Simulation summary

- Fe2P-type Pt2Ge (0001) surface, outermost layer Pt3Ge2, subsurface Pt3Ge and, on the other side, outermost layer Pt3Ge, subsurface Pt3Ge2: DFT (r2SCAN) average surface energy 1.36 J m⁻², tensile surface stress averaged over both faces and all in-plane directions 2.0 N/m
- bixbyite In2O3, C_O–H_i: DFT (r2SCAN) (remark: C_O–H_i(+7) may not be converged; C_O(+6) may not be converged) binding energy of the complex for (C_O–H_i)^7+ formed from C_O^6+ + H_i^+ (isolated defects minus complex) -1.52 eV
- ZrPbO4 (112) surface (space group #88), outermost layer 2 O, subsurface O, from the bulk band edges: hybrid DFT (HSE06) electron affinity (EA) 5.04 eV
- Mg7NiO8 (space group P4/mmm), (001) surface, ending in MgNiO2 over Mg2O2 and, on the other side, ending in Mg2O2 over Mg2O2 and Mg2O2: r2SCAN+U average surface energy 1.14 J m⁻², energy of filled surface states above the top of the valence band 0.20 eV, depth of empty surface states below the conduction band minimum 0.59 eV, tensile surface stress averaged over both faces and all in-plane directions 3.5 N/m